Calculated properties

[B3LYP-D4/C-PCM with 12 explicit outer waters] uncharged aqueous species [TiF(OH)2(H2O)3], octahedral, one unpaired electron: average first-shell Ti–F distance = 1.914 Å, ⟨r(Ti–OOH)⟩ = 1.987 Å, mean bond length ⟨Ti–Ow⟩ = 2.227 Å, total number of HBs donated to the outer solvating waters = 8, no. of H-bonds accepted from outer H₂O = 6